Simulation summary

Q: What does r²SCAN+rVV10 with HSE06 band edges give for R3m InSe(0001) on P21/m Bi2In4S9(101) (remark: this method missed its lab check)?
A: The conduction offset (film less substrate) is -1.13 eV.

Q: What does r²SCAN+SOC give for the Fe-Rh-Pd compound Fe2Rh9Pd [P4/mmm, #123]?
A: The orbital moments (spins along c, Fe) is 0.059 μB and the orbital moments (spins along a, Fe) is 0.059 μB.